[LDA] orthorhombic Zr4VC2N3 [Imm2, #44], neutral C vacancy (site 1 of 2), 30-atom cell: density of states N(E) averaged over approximately E_F ± 0.4 eV = 0.372 states/eV per atom
[LDA] monoclinic ordered BePbP0.5As1.5 [C2, #5]: density of states N(E) averaged over approximately E_F ± 0.4 eV = 0.078 states/eV per atom
[PBEsol] Ti2Mo3Si4 [P21/c], In substituting for Si (next to 4 Mo, 1 Si and 4 Ti), 1 in 16: density of states N(E) averaged over approximately E_F ± 0.4 eV = 0.706 states/eV per atom
[r²SCAN] B1 TiC, substitutional Ru impurity at the Ti site, 1 in 16: density of states N(E) averaged over approximately E_F ± 0.4 eV = 0.288 states/eV per atom